Computed values

## V2Ru3In (space group P4/mmm, #123)
PBEsol results
lattice constant a: 2.985 Å
lattice constant c: 9.564 Å

## Cd2SnPbPAs3 (space group P1, #1)
LDA results
computed band gap: 0.0 eV

## Y2Ni3Cu (space group P63/mmc, #194)
PBEsol results
bulk modulus: 124 GPa

## In2MnZr2S6 (space group C2/m)
PBEsol results
remark: not the ground state; doubtful: the moment doesn't fit the electron count, so bands are partly filled on this k-mesh
largest spin moment on one atom: 4.105 μB

## TiPd2Zn (space group I4/mmm), Nb substituting for Ti, 1 in 8
HSE06 results
remark: doubtful: the average over energy may be far from the value at the Fermi level itself, and can even change the other way
density of states within about 0.4 eV of the Fermi level: 0.394 states/eV per atom

## TiRu4Ge3 (space group Pmmm, #47)
PBEsol results
density of states within about 0.4 eV of the Fermi level: 0.224 states/eV per atom
shear modulus (Hill average): 93.58 GPa
Young's modulus (Hill average): 248.6 GPa
Poisson's ratio (Hill average): 0.329
longitudinal speed of sound in a polycrystal: 5.984 km/s
transverse speed of sound in a polycrystal: 3.025 km/s

## MgLa4Zn3 (space group Pmmm, #47), Hf-for-La substitution (Hf_La) (next to 6 La, 2 Mg and 6 Zn), 1 in 16
PBEsol results
substitution energy: 0.8 eV

## ScMo2Al4 (space group I4/mmm), neutral Mo vacancy, 28-atom cell, from the pure elements
HSE06 results
remark: doubtful: it includes the strain energy of another functional's geometry
formation energy: 2.2 eV

## RaIrPtO6 (space group P312, #149)
r2SCAN results
lattice constant a: 5.301 Å
lattice constant c: 5.917 Å
density: 8.181 g/cm³
mean distance to the nearest neighbour: 2.049 Å
mean distance from O to its 2 nearest neighbours: 1.983 Å

## W4MoS7Se3 (space group Cm, #8), sheet, 1 layer
rVV10 results
remark: doubtful
electron affinity: 4.1 eV

## Rh2Pt5 (space group C2/m), (100) surface, 8.6 Å film
r2SCAN results
density of states within about 0.2 eV of the Fermi level: 1.708 states/eV per atom

## CdZnSi2As4 (space group I-4, #82)
LDA results
volume: 22 Å³/atom

## W3MoS7Te (space group P3m1), As substituting for S (site 2 of 7), 1 in 28
LDA results
computed gap between filled and empty levels: 0.000 eV

## Au (space group Fm-3m), Ag substituting for Au, 3.7% Ag
PBEsol results
density of states within about 0.4 eV of the Fermi level: 0.279 states/eV per atom

## Ru6Al4SiGe (space group C2/m, #12)
HSE06 results
computed band gap: 0.0 eV

## Ca2YAg (space group P4mm), neutral Y vacancy, 32-atom cell
r2SCAN results
density of states within about 0.4 eV of the Fermi level: 0.985 states/eV per atom

## ZrTi5C6 (space group P4/mmm, #123), neutral Ti vacancy (V_Ti) (site 2 of 3), 48-atom cell, from the pure elements
SevenNet-0 (machine-learned potential) results
formation energy: 7.3 eV

## PbGe4SeSTe3 (space group Cm, #8)
r2SCAN results
hole mass (harmonic mean over directions): 0.354 m_e
energy of mixing from PbGe4S2Te3 and PbGe4Se2Te3 in the Cm structure: 1.336 meV/atom

## W2MoVO8 (space group Cmmm, #65)
PBEsol results
remark: doubtful
longitudinal speed of sound in a polycrystal: 7.211 km/s
transverse speed of sound in a polycrystal: 3.880 km/s
elastic Debye temperature: 586.1 K

## Rb2PbO3 (space group Pnma, #62)
PBEsol results
computed band gap: 1.4 eV

## Rh2Ni3, (0001) film, about 10 Å thick ({111} on the underlying cubic axes)
HSE06 results
density of states within about 0.2 eV of the Fermi level: 0.428 states/eV per atom
spin polarisation near the Fermi level: -28.89 %
largest spin moment on one atom: 1.232 μB

## Mg3Sc4Rh (space group P4/mmm), (110) surface, 6.9 Å film
HSE06 results
remark: doubtful: it includes the strain energy of another functional's geometry
surface energy: 1.2 J/m2

## Hf2Ti3Rh (space group R-3m, #166), neutral antisite Ti on the Hf sublattice (Ti_Hf), 24-atom cell
PBEsol results
mean outward shift of the defect site's first shell of neighbours: -0.016 Å
largest shift of a host atom: 0.030 Å

## CsBeBr3 (space group Cmc21, #36), (010) facet, 7.1 Å film
r2SCAN results
computed band gap: 5.5 eV

## Si6CSn4Ge (space group P1, #1)
WC results
density of states within about 0.4 eV of the Fermi level: 0.097 states/eV per atom

## AuSbS2 (space group P-1, #2), (010) facet, 11.6 Å film
HSE12 results
ionization energy: 5.8 eV

## Sr2Ni6Sn (space group C2/m, #12)
PBEsol results
density of states within about 0.4 eV of the Fermi level: 1.122 states/eV per atom
shear modulus (Hill average): 33.12 GPa
Young's modulus (Hill average): 89.15 GPa
highest zone-centre vibration of the computed cell: 245.3 cm⁻¹
Poisson's ratio (Hill average): 0.346
longitudinal speed of sound in a polycrystal: 4.381 km/s

## CoPt3 (space group Pm-3m), (111) surface, 4.4 Å film
optB88-vdW results
remark: doubtful: it includes the strain energy of another functional's geometry
surface energy: 2.0 J/m2

## In2GaN3 (space group Cc, #9), neutral O in an interstitial position (O_i), 36-atom cell, from the pure elements
r²SCAN+rVV10 results
formation energy: 0.9 eV

## TaNb2ReS8 (space group Imm2, #44), As-for-S substitution (As_S) (site 3 of 4), 1 in 16
rVV10 results
density of states within about 0.4 eV of the Fermi level: 0.443 states/eV per atom

## TiVGe (space group Pnma, #62), (100) facet, 6.6 Å film
r2SCAN results
remark: doubtful: the cells may be in different spin or electronic states, so their differences needn't come from the stated change
density of states within about 0.2 eV of the Fermi level: 0.730 states/eV per atom

## argentic fluoride, (010) film, about 11 Å thick, with Br for the outermost F
optB88-vdW results
work function: 6.5 eV